Sr2NF (space group Fd-3m), self-trapped electron polaron / r2SCAN (remark: no self-trapped carrier was found) / trapping energy: 0.00 eV
monoclinic Ba2BiSbO6, self-trapped hole (STH) / r2SCAN (remark: no self-trapped carrier was found) / trapping energy: 0.00 eV
Ba3Al2F12 (space group Pnnm), self-trapped electron polaron / r2SCAN / trapping energy: 0.53 eV / level below conduction band: 4.05 eV / distortion energy: 3.52 eV
NdBi2O4I (space group P4/mmm), self-trapped hole (STH) / r2SCAN (remark: no self-trapped carrier was found) / trapping energy: 0.00 eV